- AlSc$_5$N$_6$ (space group R3, No. 146), lattice parameters set to Ga$_5$AlN$_6$ values: PBEsol mean electron effective mass 1.62 m_e
- hexagonal InGaO3 (space group P63/mmc): PBEsol mean electron effective mass 0.19 m_e